{"formula": "SrAuSi", "sg": "#119", "xc": "GGA-PBEsol", "remark": "without LO-TO splitting", "top zone-centre optical mode [1/cm]": 370}
{"formula": "WRh3", "sg": "#194", "xc": "BEEF-vdW", "electronic density of states near the Fermi level (within about 0.2 eV) [states/eV per atom]": 0.819}
{"formula": "BaTiN2", "sg": "P4/nmm", "xc": "GGA-PBEsol", "bulk modulus B [GPa]": 114}
{"formula": "Bi3AsSe6", "sg": "R3m", "case": "+2% biaxial strain in the (0001) plane, other dimensions held", "xc": "SevenNet-0+D3(BJ) (machine-learned potential)", "elastic strain energy [meV atom⁻¹]": 6.724, "average in-plane stress (tensile positive) [GPa]": 1.869}
{"formula": "W4AlC", "sg": "#97", "xc": "r²SCAN", "electronic density of states near the Fermi level (within about 0.4 eV) [states/eV per atom]": 0.552, "highest phonon frequency at q = 0 for the cell used in the calculation [1/cm]": 529.8}
{"formula": "Ga2AlBSb4", "sg": "I-42m", "xc": "r²SCAN-L", "volume per atom [Å^3/atom]": 26.0}
{"formula": "defect stannite CdIn2Te4", "xc": "HSE", "calculated bandgap [eV]": 1.33, "measured": "CdIn2Te4 (I-4): band gap 1.15 eV (indirect)"}
{"formula": "WAlO4", "sg": "Cmmm", "case": "-1.5% uniaxial strain along [001]", "xc": "r²SCAN", "distance from O to its farthest first-shell neighbor [Å]": 2.000, "average strain perpendicular to the loading direction [%]": 0.402}